{"compound": "ordered Ti1.5Hf1.5V", "space_group": "Immm", "method": "MACE-MPA-0 (machine-learned potential)", "remark": "without LO-TO splitting", "highest-frequency Γ mode without LO–TO splitting [cm^-1]": 214}